crystal	functional	remark	result
the gas-phase reaction Rh(EtCp)(CO)2 → Rh(EtCp)(CO) + CO	r²SCAN-D4//PBE0-D3(BJ)	not checked against measurements; the program warned about an electronic state; a ground state's spin is unsure	DH_298 (bond dissociation enthalpy) 248.9 kJ mol⁻¹
gas-phase reaction Ag(NEt2) → Ag + NEt2	CCSD(T)//PBE0-D3(BJ)	not checked against measurements	DH_298 (bond dissociation enthalpy) 139.5 kJ mol⁻¹
gas-phase reaction HfI2 → HfI + I	ωB97M-V//PBE0-D3(BJ)	not checked against measurements; spin-contaminated; spin-orbit coupling is treated only roughly	DH_298 (bond dissociation enthalpy) 362.8 kJ mol⁻¹; reaction Gibbs free energy at 298 K and 1 bar 324 kJ mol⁻¹; reaction Gibbs free energy at 500 K and 1 bar 296 kJ mol⁻¹; reaction Gibbs free energy at 700 K and 1 bar 268 kJ mol⁻¹
gas-phase reaction Hf(iBu)Cl3 → HfCl3 + iBu	CCSD(T)//PBE0-D3(BJ)	not checked against measurements	DH_298 (bond dissociation enthalpy) 309.9 kJ mol⁻¹
gas-phase reaction In(NEt2)3 → In(NEt2)2 + NEt2	CCSD(T)//PBE0-D3(BJ)	not checked against measurements	DH_298 (bond dissociation enthalpy) 238.9 kJ mol⁻¹
gas-phase reaction Ti(iPr)Cl3 → TiCl3 + iPr	ωB97M(2)//PBE0-D3(BJ)	-	DH_298 (bond dissociation enthalpy) 206.3 kJ mol⁻¹
gas-phase reaction SiCl3(NEtMe) → SiCl3 + NEtMe	ωB97M-V//PBE0-D3(BJ)	not checked against measurements	DH_298 (bond dissociation enthalpy) 409.9 kJ mol⁻¹; reaction Gibbs free energy at 298 K and 1 bar 353 kJ mol⁻¹; reaction Gibbs free energy at 500 K and 1 bar 314 kJ mol⁻¹; reaction Gibbs free energy at 700 K and 1 bar 275 kJ mol⁻¹
the gas-phase reaction B(OEt)3 → B(OEt)2 + OEt	PBE0-D3(BJ)	not checked against measurements	DH_298 (bond dissociation enthalpy) 535.7 kJ mol⁻¹; entropy of reaction at 298 K and 1 bar 220 J/(mol K)